Simulation summary

At the r²SCAN+U level, Ti11OsO24 (titanium osmium oxide) (C222, no. 21) shows a net spin moment of 0.00 Bohr magnetons per atom. At the r²SCAN level, Zr4C3Te2 (P-3m1) shows a net spin moment of 0.00 Bohr magnetons per atom. According to r²SCAN, VNiPt intermetallic (Imm2, no. 44) has a net spin moment of 0.00 Bohr magnetons per atom. According to r²SCAN, LiMgSn2Ta3WO16 (Cmm2, no. 35) has a net spin moment of 0.00 Bohr magnetons per atom. At the r²SCAN level, ScGaN2 (Pna21) shows a net spin moment of 0.00 Bohr magnetons per atom. According to r²SCAN, MnAuS2 (manganese gold sulfide) (P6_3/mmc, no. 194) has a net spin moment of 1.00 Bohr magnetons per atom. According to r²SCAN, Cs4Li4Cu2Ga2Se5S3 (P1) has a net spin moment of 0.00 Bohr magnetons per atom. At the r²SCAN+rVV10 level, tantala (Ta2O5) (Cmmm, no. 65) shows a net spin moment of 0.00 Bohr magnetons per atom.